Within r²SCAN+rVV10, AgSbPCl [#38] (at a pressure of 1.5 GPa) is found to have a N(E) within ~0.2 eV of EF of 0.183 states/eV per atom.
Within PBEsol, TaVS5 [Pm] (at 1.5 GPa) is found to have a N(E) within ~0.2 eV of EF of 0.466 states/eV per atom.